Simulation summary

* (CH₃)₂NNH₂(a) → N(CH₃)₂(a) + NH₂(a) on Mo(110) precovered with 10.7 × 10¹⁴ CO/cm², in-plane cell area 1.12 nm²: harmonic transition-state theory on rev-vdW-DF2 (remark: this method missed its lab check on clean surfaces' barriers; any barrier to entering the layer is left out; may be too fast, as any rise to the separated fragments isn't counted) log10 of the reactive uptake coefficient at 300 °C, excluding site blocking by the layer -4.0
* reaction H2O2* → 2 OH* on Rh(111) precovered with 2.5 Me-amd per nm², 1.57 nm² cell, Me-amd: N,N'-dimethylacetamidinate: harmonic transition-state theory on rev-vdW-DF2 (remark: this method missed its lab check on clean surfaces' barriers; any barrier to entering the layer is left out) log10 of the reactive uptake coefficient at 300 °C, excluding site blocking by the layer 0.0
* reaction Ru(C2H5)Cp(CO)2* → RuCp(CO)2* + C2H5* on Ru(10-15) precovered with 4.1 C2H5 per nm², in-plane cell area 1.69 nm²: harmonic transition-state theory on rev-vdW-DF2 (remark: this method missed its lab check on clean surfaces' barriers; any barrier to entering the layer is left out; may be too fast, as any rise to the separated fragments isn't counted) log10 of the reactive uptake coefficient at 300 °C, excluding site blocking by the layer 0.0